First-principles data

* Mo5MgS8 (F-43m, #216): HSE06 hybrid DFT calculated band gap 0.86 eV
* AlCuCo3Ti (Amm2, #38): MACE-MPA-0 (machine-learned potential) lowest q = 0 optical phonon frequency ν_opt (minus sign if imaginary) 86.09 cm⁻¹
* Ru4SiGe (Pmn2_1, #31): r2SCAN meta-GGA incompressibility 266 GPa
* IrSc2Mg (P4/mmm, #123): r2SCAN meta-GGA cell volume per atom 20.5 Å^3/atom
* ZrMn2Zn3 (P4/mmm): GGA-PBEsol (remark: not the ground state) cell volume per atom 14.5 Å^3/atom
* Pb2Al3MnY3 (P-62m, #189): optPBE-vdW formation energy -0.41 eV per atom
* PtCoCaSi2 (I-4m2, #119): r2SCAN meta-GGA density 7.168 g/cm3, average distance from each atom to its closest neighbor 2.520 Å, lattice constant a 4.053 Å, unit-cell edge length c 9.879 Å, ⟨d⟩ from the Pt site to its 4 NNs 2.369 Å
* InB3N2P2, two-dimensional crystal: HSE06 hybrid DFT calculated smallest valence-to-conduction band gap at the same k-point 2.550 eV, mean in-plane stiffness (2D Young's modulus) 128.4 N/m
* B19 PtV (Pmma, #51), P = 10 GPa: GGA-PBEsol calculated band gap 0.00 eV
* Al6CuNi3 (P3m1, #156): SOGGA cell volume per atom 13.7 Å^3/atom
* CuPtO2 (R-3m, #166): r2SCAN meta-GGA DOS within ~0.2 eV of E_F 0.826 states/eV per atom
* C5H8F4N2O (C2/c, #15): r²SCAN+rVV10 lowest q = 0 optical phonon frequency ν_opt (minus sign if imaginary) 17.97 cm⁻¹
* Ru3Hf2N5 (I4/mmm, #139), same cell size and shape as Hf2Ti3N5: DFT-LDA net magnetic moment μ 0.10 μB per atom
* Y3Sc2InN6 (Pmm2): MACE-MPA-0 (machine-learned potential) formation energy -1.43 eV per atom
* Pd2Si3 (P-4c2, #116): optB88-vdW DOS within ~0.4 eV of E_F 0.396 states/eV per atom
* YSe2 (C2/m), on the lattice of ScSe2: r2SCAN meta-GGA DOS within ~0.2 eV of E_F 0.149 states/eV per atom